Simulation summary

| Crystal | Space group | Method | Remark | Result |
|---|---|---|---|---|
| orthorhombic Mg-Pd-In compound Mg$_{7}$Pd$_{2}$In$_{2}$ | No. 71 | DFT (r2SCAN) | - | volume 20.1 Å³/atom |
| monoclinic As1 Ge3 P2 | No. 12 | r²SCAN+rVV10 | - | electrons per atom (filled shells, Ge 4s) 1.3; band centre from the valence band top (filled shells, Ge 4s) -9.69 eV; electrons per atom (filled shells, Ge 4p) 2.5; electrons per atom (filled shells, As 4s) 1.7; band centre from the valence band top (filled shells, As 4s) -10.72 eV; electrons per atom (filled shells, As 4p) 3.4 |
| SmAg(C2O4)(SO4)·2H2O | P2_1/c, #14 | hybrid DFT (HSE06) | 4f levels left out | calculated band gap 4.30 eV |
| hexagonal YRu$_{6}$P$_{4}$ (yttrium ruthenium phosphide) | No. 187 | DFT (r2SCAN) | - | wavelength (dip in reflectance) 510 nm; reflectance (dip in reflectance) 48 % |
| cubic Cl1 F3 Sn2 | No. 198 | DFT (r2SCAN) | - | bulk over shear modulus 2.37; longitudinal sound speed 2.69 km/s; transverse sound speed 1.40 km/s; mean sound speed 1.56 km/s; Debye temperature 171 K; minimum lattice thermal conductivity 0.41 W/(m K) |
| cubic MnCoNiSi (manganese cobalt nickel silicide) | No. 216 | DFT (r2SCAN) | - | formation energy -0.46 eV/atom |
| rhombohedral Li$_{3}$U$_{3}$VSe$_{8}$ (lithium uranium vanadium selenide) | No. 166 | DFT (r2SCAN) | - | magnetisation 0.32 T; spin polarisation at Fermi level 100 % |
| rhombohedral Ba$_{5}$La$_{3}$Se$_{8}$ (barium lanthanum selenide) | No. 166 | r²SCAN+rVV10 | - | reflectance (450 nm) 13 %; reflectance (550 nm) 7 %; reflectance (633 nm) 6 %; reflectance (650 nm) 6 % |
| orthorhombic La-Ru-Al compound LaRu$_{2}$Al$_{10}$ | No. 63 | DFT (r2SCAN) | - | volume 16.5 Å³/atom |
| tetragonal Ca1 Cu2 S4 Si1 | No. 121 | DFT (r2SCAN) | - | field gradient Vzz (Ca) 3.64 ×10²¹ V/m²; field gradient's asymmetry (Ca) 0.00; quadrupole coupling size (Ca) 3.60 MHz; highest NQR line (Ca) 0.770 MHz; field gradient Vzz (Cu) 2.85 ×10²¹ V/m²; field gradient's asymmetry (Cu) 0.00 |
| Pd5Cu2Au | Immm | DFT (r2SCAN) | - | absorption of a small sphere in water (400 to 700 nm) 18 μm²/μm³; absorption of a small sphere in water (700 to 1350 nm) 4.1 μm²/μm³ |
| orthorhombic Sr-Ca-Ga compound SrCa$_{2}$Ga | No. 63 | DFT (r2SCAN) | - | log moment slope with log volume -0.83; hydrostatic bulk modulus 22.1 GPa |
| tetragonal ordered Ta$_{0.25}$Nb$_{0.75}$Mn | No. 123 | DFT (r2SCAN) | - | permittivity at 633 nm (ε1) 21; permittivity at 633 nm (ε2) 44 |
| Ti6RuSn2 | P-62m | DFT (r2SCAN) | - | field gradient Vzz (Ru) 14.4 ×10²¹ V/m²; field gradient's asymmetry (Ru) 0.00; quadrupole coupling size (Ru) 160 MHz; highest NQR line (Ru) 48.0 MHz; field gradient Vzz (Sn) 19.1 ×10²¹ V/m²; field gradient's asymmetry (Sn) 0.00 |
| tetragonal Zr-Pt-In compound Zr$_{2}$Pt$_{2}$In | No. 127 | DFT (r2SCAN) | - | absorption of a small sphere in water (400 to 700 nm) 14 μm²/μm³; absorption of a small sphere in water (700 to 1350 nm) 4.5 μm²/μm³ |
| WMoSe3S | P3m1 | r²SCAN+rVV10 | - | energy above hull 26 meV/atom; cohesive energy 5.00 eV/atom; density 7.60 g/cm³; formation energy with spin-orbit coupling -0.721 eV/atom |